DFT results

ferroelectric Pca2_1 Hf0.5Zr0.5O2(001) film sandwiched between W(110) electrodes under short-circuit conditions, t = 8 cation layers, ordered alloy, bcc W strained to film, monodomain, abrupt interfaces, P = 0 for cubic fluorite, +1/6 O per outermost cation at top interface, P down (away from top) by TASK on r²SCAN+rVV10 geometries (remark: not checked against measurements) => top-contact Schottky barrier for electrons minus that of the stoichiometric contact 0.00 eV